Simulation summary

## orthorhombic InB<sub>4</sub>Ge (Pmmm, orthorhombic)
PBEsol results
density of electronic states g(E) within roughly 0.2 eV on either side of the Fermi level: 0.295 states/eV per atom

## cubic NbVNa<sub>2</sub>O<sub>6</sub> (Fm-3m, cubic)
SevenNet-0 (machine-learned potential) results
lowest Γ-point phonon frequency excluding acoustic modes (imaginary reported as negative): -222.6 1/cm

## 3R-MoS<sub>2</sub> (R3m, rhombohedral), pressurized to 2 GPa
LDA results
calculated energy gap: 0.5 eV

## tetragonal VAg<sub>3</sub>O<sub>4</sub> (I-42m, tetragonal)
r2SCAN+SOC results
reciprocal of the direction-averaged inverse hole effective mass: 1.592 m0

## TiPtSi2 (Pmn21), +1% biaxial strain in the (001) plane
PET-MAD-S 1.6 (machine-learned potential) results
V/N: 16 A^3/atom

## orthorhombic Sn<sub>2</sub>NiCo (Pmma, orthorhombic)
r2SCAN results
V/N: 17 A^3/atom

## cubic AlRh (Pm-3m, cubic), at the lattice parameters of RhIn
PBE results
calculated energy gap: 0.0 eV

## NbO<sub>2</sub>, 2D slab
PBE+U results
electron work function: 7.0 eV

## monoclinic Pd<sub>4</sub>GeSi<sub>3</sub> (Pm, monoclinic), (010) biaxial strain, ε = -3%
r2SCAN results
maximum first-shell bond length around palladium: 2.946 angstrom
ε<sub>zz</sub> (z normal to the (010) plane): 4.036 %

## tetragonal V<sub>2</sub>BiLaO<sub>8</sub> (I-4m2, tetragonal)
r2SCAN results
remark: doubtful
CBM effective mass: 1.63 m0

## hexagonal Al<sub>3</sub>Zr<sub>4</sub>C<sub>6</sub> (P6<sub>3</sub>/mmc, hexagonal), -1.5% strain applied along the [0001] axis
r2SCAN results
⟨ε<sub>⊥</sub>⟩: 0.270 %

## hexagonal SnSiC<sub>2</sub> (P-6m2, hexagonal)
LDA results
CBM effective mass: 0.30 m0

## rhombohedral Al<sub>5</sub>PAs<sub>2</sub>Sb<sub>2</sub> (R3m, rhombohedral)
PBEsol results
remark: doubtful
CBM effective mass: 0.13 m0

## AlHf2VO8 (I-4)
r2SCAN results
reciprocal of the direction-averaged inverse hole effective mass: 3.020 m0

## orthorhombic Hf<sub>3</sub>N<sub>2</sub>O<sub>3</sub> (Cmcm, orthorhombic), -2.25% strain applied along the [100] axis
PBEsol results
CBM effective mass: 0.85 m0

## cubic Ag<sub>2</sub>YTm (Fm-3m, cubic), (111) biaxial strain, ε = -1.5%
PBE results
density of electronic states g(E) within roughly 0.2 eV on either side of the Fermi level: 2.339 states/eV per atom
mean magnitude of the group velocity on the Fermi surface: 1.583 10⁵ m/s
spin polarisation in the vicinity of the Fermi level: -72.83 %
maximum local spin moment: 1.329 Bohr magnetons
E<sub>strain</sub>: 3.999 meV atom⁻¹
half-trace of the in-plane stress tensor (compression negative): -1.766 GPa